Computed values

When La2Ru4SiGe3N2 (Amm2) is calculated with DFT-LDA (remark: doubtful: it includes the strain energy of another functional's geometry), the enthalpy of mixing ΔH_mix from the I4/mmm end members LaRu2Si2N and LaRu2Ge2N is 1.346 meV atom⁻¹.